Simulation summary

Task: estimate the r²SCAN result for MgNiAl$_2$ (space group Cmcm, no. 63).
Answer: E$_f$ -0.37 eV/atom